Computed values

wurtzite AlN, complex formed by calcium incorporated on the aluminum sublattice and sulfur incorporated on the nitrogen sublattice, charge +1, spin 1/2, about Cs symmetry, nucleus: N with 4 Al at 1.86 to 1.91 Å, 2.78 Å from the atom with the most spin, mean of 2 alike | DD-PBE0 on HSE06 geometries | isotropic ¹⁴N hyperfine coupling a: 3.84 MHz | axial ¹⁴N hyperfine coupling b (A∥ = a + 2b): 3.46 MHz | quadrupole coupling eQVzz/h of ¹⁴N: 0.07 MHz | net spin on the atom (in its Voronoi cell): 0.059 electrons